Computed values

With HSE06@PBE, we obtain for a (001)-oriented surface of monoclinic GeSiO4 (C2) (12.7 Å thick layer) a theoretical band gap Eg of 5.05 eV.
Calculations on a (100) film of PaSb2 (about 9 Å thick, with As for the outermost Sb) with DFT (PBEsol) yield a theoretical band gap Eg of 0.18 eV.
With HSE06@PBE, we obtain for tetragonal SnCO4 (I-4) a theoretical band gap Eg of 4.33 eV.
With DFT (PBEsol), we obtain for a (001)-oriented surface of orthorhombic Ti4VN5 (Immm) (22.2 Å thick layer) a theoretical band gap Eg of 0.00 eV.